Compound; Symmetry; System; Functional; E_vac − E_VBM [eV]
Ga₃PSb₂; No. 44; (100) facet, 8.3 Å film; r2SCAN; 5.0